First-principles data

formula	case	method	remark	segregation energy ΔE_seg from a bulk Mo substitutional site (negative if bound) [eV]
La solute atom at the Σ9 (114) symmetric tilt grain boundary about the [1-10] axis in body-centred cubic Mo	replacing Mo at the most compressed boundary site, coverage of one solute atom per 0.84 nm²	r2SCAN meta-GGA	this method missed its lab check	-0.28